With HSE06 on r²SCAN geometries, we obtain for a Zn atom (bonded to 5 O at 1.93 to 2.14 Å) in amorphous In-Ga-Zn-O (In:Ga:Zn = 2:1:2) (non-defective cell, melt-quench realization 5) (remark: such values missed their lab check; a learned potential made the glass) a ⁶⁷Zn quadrupole coupling C_Q (eQV_zz/h) of -12.5 MHz.
Calculations on a Zn atom (bonded to 4 O; 3.81 Å from the defect) at an O vacancy holding one H (charge +1; as H on metal; the missing O was bonded to 1 Ga and 3 Zn; nearest metals Ga at 1.8 Å, Zn at 2.3 Å, Zn at 2.4 Å, Zn at 2.5 Å and Zn at 3.6 Å) in a-Ga-Zn-O (cation ratio Ga:Zn = 1:2) with DFT-r2SCAN (remark: such values missed their lab check; a learned potential made the glass) yield a ⁶⁷Zn quadrupole coupling C_Q (eQV_zz/h) of 15.7 MHz and a η (EFG) of 0.35.
Calculations on a Zn atom (neighbours O at 1.93, 1.97, 2.04 and 2.16 Å; nearest metal Zn at 2.68 Å; 3.68 Å from the defect) at interstitial H (charge +1; as a hydroxyl; nearest metals Ga at 2.4 Å, In at 2.6 Å, Ga at 2.7 Å, Zn at 2.9 Å and Ga at 3.2 Å) in amorphous In-Ga-Zn-O (In:Ga:Zn = 1:3:2) with HSE06 on r²SCAN geometries (remark: such values missed their lab check; a learned potential made the glass; the sign means little, as η is near 1) yield a ⁶⁷Zn quadrupole coupling C_Q (eQV_zz/h) of 22.2 MHz and a η (EFG) of 0.98.
With LAK on r²SCAN geometries, we obtain for a Zn atom (bonded to 4 O; 3.97 Å from the defect) at an O vacancy holding one H (charge -1; as H on metal; the missing O was bonded to 3 In and 1 Zn; nearest metals In at 2.0 Å, Zn at 2.4 Å, In at 2.4 Å, In at 2.5 Å and Zn at 2.9 Å) in amorphous In-Ga-Zn-O (In:Ga:Zn = 2:1:3) (remark: such values missed their lab check; a learned potential made the glass; metals trap two of the electrons, and in HSE06 such forms are almost never as stable as charge +1; includes a lasting rearrangement of the glass) a ⁶⁷Zn quadrupole coupling C_Q (eQV_zz/h) of 30.6 MHz.